Compound, Symmetry, Case, Functional, Remark, Result
Mn2PtNi5, No. 47, -, PBEsol, -, lattice constant a 3.576 Å; lattice constant b 3.590 Å; lattice constant c 7.127 Å; density 10.86 g/cm³; mean distance to the nearest neighbour 2.489 Å; shortest distance from Pt to its first shell of neighbours 2.533 Å
ZnSe, P4/nmm, -1.5% biaxial strain in the (001) plane, r2SCAN+D3(BJ), -, "energy relative to the unstrained cell 2.497 meV/atom; mean in-plane stress, positive in tension -1.228 GPa"
Hf3Zr4N7, No. 12, -, LDA, -, density of states within about 0.4 eV of the Fermi level 0.300 states/eV per atom
ordered Ga0.5Al0.5P, No. 156, -2.4% (11-20) biaxial strain, PBEsol, doubtful, electron effective mass 0.33 electron masses